formula & case & method & remark & transition-state energy relative to the gas-phase reactant [eV] \\
\hline
reaction RuCp2* → Ru(cyclo[CCHCHCHCH])(Cp)* + H* on Ru(10-15) precovered with 8.9 CO per nm² & A = 1.69 nm² & optB88-vdW//rev-vdW-DF2 & the same calculation in rev-vdW-DF2 missed its lab check on clean surfaces' barriers; any barrier to entering the layer is left out & -0.51 \\
reaction Ir(cod)(Cp)* → Ir(Cp)* + cod* on Ir(211) precovered with 7.7 NH per nm² & 1.82 nm² cell, cod: 1,5-cyclooctadiene & r2SCAN+rVV10//rev-vdW-DF2 & the same calculation in rev-vdW-DF2 missed its lab check on clean surfaces' barriers; DFT didn't follow the whole path & 1.23 \\
CH$_{3}$CH$_{2}$I* → CH$_{3}$CHI* + H* on Mo(110) precovered with 4.5 N(CH$_{3}$)$_{2}$/nm² & A = 1.12 nm² & rev-vdW-DF2 & this method missed its lab check on clean surfaces' barriers; the layer rearranges into a higher form than its reference, and a lower one may exist; a reactant or product has no intact minimum; further bonds break past the saddle & 1.28 \\
the reaction BH3* → BH2* + H* on Rh(111) precovered with 11.9 F per nm² & 1.01 nm² cell & RPBE//rev-vdW-DF2 & any barrier to entering the layer is left out & 0.26 \\